Simulation summary

formula & space group & case & theory & remark & result \\
\hline
amorphous SiO2 with 4.1 OH per nm² & - & tetrakis(dimethylamido)titanium adsorbed on a full inhibitor layer of acetic acid (bound by AcOH + OH* → C2H3O2* + H2O; 3.4 per nm²), 1.45 nm² cell & r²SCAN+rVV10 & one patch of a glass that a learned potential made; the slab has a lower form & shortest distance from the molecule's C to an inhibitor's H 2.58 Å; vertical distance of the precursor's Ti above the undisturbed layer's highest heavy atom 1.2 Å; total Bader charge of the adsorbed molecule 0.04 e \\
nitrogen-on-oxygen substitutional defect in amorphous indium-gallium-zinc oxide (In:Ga:Zn molar ratio of 3:1:2) & - & In–O bond distances of 2.07, 2.13 and 2.15 Å at this oxygen site before the defect is introduced & r²SCAN & a learned potential made the glass; not checked against measurements, and a related check on crystals missed; one site in one model; in a larger cell the conduction band may take its electrons & ΔE for filling V_O with ½N$_2$ (q = 0 → -1, E$_F$ = E$_{CBM}$, negative if favorable) 1.46 eV; ΔE for filling V_O with ½N$_2$ (q = +2 → -1, E$_F$ = E$_{CBM}$, negative if favorable) 2.78 eV \\
orthorhombic (Pca2_1) Hf$_{0.5}$Zr$_{0.5}$O$_2$(001) ferroelectric capacitor with Re(0001) electrodes at zero bias & - & abrupt monodomain MFM stack, ordered alloy of 8 cation layers, hcp Re strained to the ferroelectric's lattice, P with respect to cubic fluorite & r²SCAN+rVV10 & not checked against measurements; the electrode is strained by up to 5.5% & out-of-plane polarization at the film center normalized to the bulk value 112 % \\
wurtzite BeO & P63mc & Ga on Be's site & HSE & - & distance between Ga and its nearest neighbor O in the +1 charge state 1.80 Å; magnitude of the Ga displacement from its lattice site for defect charge +1 0.03 Å; distance between Ga and its nearest neighbor O in the -1 charge state 2.01 Å; magnitude of the Ga displacement from its lattice site for defect charge -1 0.11 Å; distance between Ga and its nearest neighbor O in the -3 charge state 2.05 Å; magnitude of the Ga displacement from its lattice site for defect charge -3 0.32 Å \\
S-phase Al$_2$CuMg & - & - & r²SCAN & not checked against measurements & Cu-p fraction of the projected DOS at the Fermi energy 7 %; Cu-d fraction of the projected DOS at the Fermi energy 6 % \\
electron-induced dipolar dissociation of gaseous SnClBr$_2$ into Cl⁻ and SnBr$_2$⁺ & - & - & r²SCAN-D4//ωB97X-D3(BJ) & not checked against measurements & thermodynamic threshold (T = 0 K) 7.90 eV \\
gaseous RuCpMe⁻ & - & doublet, anion of: (cyclopentadienyl)(methyl)ruthenium & PBE0-D3(BJ)//ωB97X-D3(BJ) & a ground state's spin is unsure & electronic energy of the S = 3/2 state relative to the S = 1/2 state 0.09 eV \\
amorphous In-Ga-Zn-O (In:Ga:Zn = 2:1:1) & - & Zn atom (bonded to 5 O; to 4 O without the defect; 3.25 Å from the defect) at an O vacancy holding two H (charge +2; as one H on metal and a hydroxyl; the missing O was bonded to 1 In, 1 Ga and 2 Zn; nearest metals In at 1.8 Å, Zn at 2.0 Å, Zn at 2.2 Å, Ga at 2.4 Å and Zn at 3.6 Å) & r²SCAN & such values missed their lab check; a learned potential made the glass; the sign means little, as η is near 1 & C_Q(⁶⁷Zn) -27.1 MHz; asymmetry parameter of the nuclear quadrupole interaction 0.95 \\
a free-standing (101) film of 6 cation layers cut from tetragonal (P42/nmc) HfO2 & - & indexed on a 3.6 × 3.6 × 5.2 Å cell, 1×2 cell, bare, doped with 2 Al for Hf and 1 O vacancy per 89 Å² cell, dopants in the outermost cation layer & PBEsol on r²SCAN+rVV10 geometries & the same calculation in r2SCAN+rVV10 missed its lab check; the doped film is only metastable with the dopants in the middle & segregation energy relative to the film center (negative = favorable) -0.418 eV per Al \\
one B atom on free-standing monolayer h-BN with a divacancy & - & where it lands & RPBE-D3(0) on r²SCAN+rVV10 geometries & - & net spin moment 1 Bohr magnetons \\
wurtzite GaN with Sc on 33.3% of the cation sites, with the dopants filling adjacent basal planes in turn & - & stress-free, Ga32Sc16N48 cell & HSE & not checked against measurements & ε$_{11}$^S (static, ⊥ c) 10.54; static dielectric constant along c at fixed strain 11.48 \\
gaseous Co(NH2)2⁻ & - & triplet, anion of: diamidocobalt & ωB97X-D3(BJ) & - & net atomic charge of cobalt in the Hirshfeld scheme -0.14 e; Hirshfeld fragment charge of each amide (NH2) ligand -0.43 e; unpaired spin population on cobalt from Hirshfeld analysis 1.94; spin population per NH2 ligand (Hirshfeld) 0.03 \\
electron-induced dipolar dissociation of gaseous SiHF$_2$Br into F⁻ and SiHFBr⁺ & - & - & PBE0-D3(BJ)//ωB97X-D3(BJ) & not checked against measurements & thermodynamic threshold (T = 0 K) 11.29 eV \\
reaction Ru(C6H6)(tmm)(g) + 10/3 HCHO(g) → Ru(s) + 5 C2H2(g) + 10/3 CO(g) + 13/3 H2(g) & - & tmm: trimethylenemethane & CCSD(T) with measured sublimation enthalpies & - & reaction enthalpy at 298 K 8.91 eV \\
pair of neutral K and Ta atoms in vacuum & - & head-on impact, CM-frame energies, lowest electronic state obtained & scalar-relativistic Hartree-Fock & not checked against measurements; lacks spin-orbit coupling, which matters here & turning-point distance for a collision energy of 1 eV 2.619 Å; turning-point distance for a collision energy of 3 eV 2.160 Å; turning-point distance for a collision energy of 10 eV 1.748 Å; turning-point distance for a collision energy of 30 eV 1.428 Å; turning-point distance for a collision energy of 100 eV 1.103 Å \\
clean m-HfO$_2$(001) & - & etch step HCl(g) → Cl (on 2 Hf) + H (on 1 O) (HCl splitting its H-Cl bond, starting over Hf and O), surface unit cell of 1.06 nm² & r²SCAN+rVV10 & not checked against measurements; the surface is metastable, as it has a lower form & reaction energy referenced to the separated reactants -2.33 eV \\